Computed values

rhombohedral BaAgZn₂ (R-3m, No. 166); HISS (remark: without LO-TO splitting); highest zone-center phonon frequency 157 cm-1
monoclinic MnO (Cm, No. 8), under 6 GPa; N12; net magnetic moment 0.00 μB/atom
trigonal ScHfTaO₆ (P-31c, No. 163); HLE17; theoretical smallest direct gap 3.746 eV
orthorhombic MgIn₂ZnSn₂ (Ibam, No. 72); HSE06 (remark: doubtful: it includes the strain energy of another functional's geometry); formation energy 0.01 eV/atom
hexagonal MgLaPd (P-62m, No. 189); PET-OMat-S (machine-learned potential); formation energy -0.66 eV/atom
tetragonal Sc₃PtAu₂ (P4/mmm, No. 123); HSE06; formation energy -1.03 eV/atom
RbLi2CrO4 (I-42m), spins ferromagnetic; v2-sregTM; largest spin moment on one atom 0.888 μB
tetragonal V₅CoSi₂ (P-4m2, No. 115); PET-OMat-S (machine-learned potential); bulk modulus 190 GPa